First-principles data

compound & symmetry & system & theory & result \\
\hline
Ca$_3$NCl$_3$ & Pm$\bar{3}$m & 2 GPa & LAK & calculated lowest direct bandgap 1.754 eV \\
titanium platinum sulfide (TiPtS$_4$) & P2/m & - & PBE+D3(BJ) & D$_{calc}$ 5.652 g/cc; mean nearest-neighbour (NN) spacing 2.405 angstrom; a-axis lattice constant 5.444 angstrom; unit cell dimension b 3.477 angstrom; cell parameter along the c axis 5.764 angstrom; interaxial angle β in the conventional cell 91.81 degrees \\